Within LAK on r2SCAN geometries, an O atom (bonded to 2 In and 1 Ga; 3.57 Å from the defect) at an O vacancy holding two H (charge +2; as one H on metal and a hydroxyl; the missing O was bonded to 1 In, 1 Ga and 1 Zn; nearest metals Ga at 1.8 Å, In at 2.1 Å, Zn at 2.6 Å, Ga at 3.1 Å and Zn at 3.8 Å) in low-density a-InGaZnO4 (ρ = 4.75 g/cm³) (remark: such values missed their lab check; a learned potential made the glass) is found to have a ¹⁷O NMR quadrupolar coupling parameter C_Q of 5.41 MHz.

An O atom (bonded to 2 In and 2 Zn at 1.95 to 2.32 Å) in amorphous 4:2:3 indium-gallium-zinc oxide (pristine, quenched model 5) was studied in r²SCAN (remark: such values missed their lab check; a learned potential made the glass), where its ¹⁷O NMR quadrupolar coupling parameter C_Q equals 1.88 MHz and its quadrupolar asymmetry equals 0.82.